Calculated properties

BaMnAsF (space group No. 129) by r²SCAN+rVV10 => density 5.54 g/cm³, energy above competing phases -32 meV/atom, cohesive energy 4.65 eV/atom
Sc5Te4 (space group No. 87), no spin by r²SCAN+rVV10 => density 5.05 g/cm³, cohesive energy 4.60 eV/atom, states at Fermi level 1.133 per eV per atom
ScCu4Sn (space group F-43m) by PBEsol => density 8.08 g/cm³, energy above competing phases 60 meV/atom, states at Fermi level 0.67 per eV per atom
FePt2 (space group I41/amd) by r2SCAN => density 17.09 g/cm³, energy above competing phases 5 meV/atom, cohesive energy 5.65 eV/atom, states at Fermi level 0.65 per eV per atom
HfZr2N4 (space group Pnma) by r2SCAN => density 8.46 g/cm³, energy above competing phases 52 meV/atom, cohesive energy 7.06 eV/atom
Na6TlI8 (space group No. 225) by r²SCAN+rVV10 => density 4.36 g/cm³, energy above competing phases 32 meV/atom, cohesive energy 2.62 eV/atom, states at Fermi level 0.33 per eV per atom
Ni21Pb2P6 (space group No. 225), no spin by r2SCAN => density 8.99 g/cm³, cohesive energy 4.61 eV/atom, states at Fermi level 0.156 per eV per atom
NbPdSi (space group No. 62) by r2SCAN => density 8.36 g/cm³, energy above competing phases -19 meV/atom, cohesive energy 5.78 eV/atom, states at Fermi level 0.55 per eV per atom
Sr2NiTeO6 (space group No. 14) by r²SCAN+U => density 6.11 g/cm³, energy above competing phases -29 meV/atom [observed: Sr2NiTeO6 (monoclinic distorted perovskite, C2/m): density 6.15 g/cm³ (X-ray density, X-ray diffraction)]
InSbSe (space group No. 62) by vdW-DF3-opt2 => density 5.83 g/cm³, energy above competing phases 26 meV/atom
NaTbSe2 (space group No. 166) by r2SCAN => density 5.50 g/cm³, energy above competing phases -146 meV/atom
SmMo6S8 (space group No. 148) by r2SCAN => density 5.91 g/cm³, energy above competing phases -42 meV/atom, states at Fermi level 0.38 per eV per atom